Simulation summary

Compound	Symmetry	Case	Functional	Remark	Result
Nb3C2	R-3c	(0001) surface, 10.0 Å film	PBEsol+DMFT	-	maximum long-time d-shell magnetic moment in the paramagnetic phase 0.143 μ_B; largest equal-time local magnetic moment of any d shell 1.697 μ_B; quasi-particle mass in units of the bare band mass 1.110
B4FeW3	Pc	-	PBEsol+DMFT	-	maximum long-time d-shell magnetic moment in the paramagnetic phase 1.063 μ_B; largest equal-time local magnetic moment of any d shell 2.019 μ_B; quasi-particle mass in units of the bare band mass 1.865
Ti2Pd5Cu	I4/mmm	-	PBEsol+DMFT	-	maximum long-time d-shell magnetic moment in the paramagnetic phase 0.502 μ_B; largest equal-time local magnetic moment of any d shell 1.650 μ_B; quasi-particle mass in units of the bare band mass 1.391
CoFePt	I4mm	(110) facet, thickness t = 7.6 Å	PBEsol+DMFT	-	maximum long-time d-shell magnetic moment in the paramagnetic phase 2.754 μ_B; largest equal-time local magnetic moment of any d shell 2.920 μ_B
FeCoSi	P-62m	-	PBEsol+DMFT	-	maximum long-time d-shell magnetic moment in the paramagnetic phase 1.555 μ_B; largest equal-time local magnetic moment of any d shell 2.151 μ_B; quasi-particle mass in units of the bare band mass 3.009
hexagonal niobium diboride	-	-	PBEsol+DMFT	-	maximum long-time d-shell magnetic moment in the paramagnetic phase 0.090 μ_B; largest equal-time local magnetic moment of any d shell 1.678 μ_B; quasi-particle mass in units of the bare band mass 1.063
CoIr	R-3m	(10-11) facet, thickness t = 9.1 Å	PBEsol+DMFT	doubtful: the cells may differ in a second way, such as a distortion that only some of them made, so their differences needn't come from the stated change	maximum long-time d-shell magnetic moment in the paramagnetic phase 1.329 μ_B; largest equal-time local magnetic moment of any d shell 1.810 μ_B; quasi-particle mass in units of the bare band mass 2.316
Al2NiW	Fm-3m	Mn-for-Ni substitution (MnNi), 12.5% Mn doping	PBEsol+DMFT	-	maximum long-time d-shell magnetic moment in the paramagnetic phase 3.001 μ_B; largest equal-time local magnetic moment of any d shell 3.247 μ_B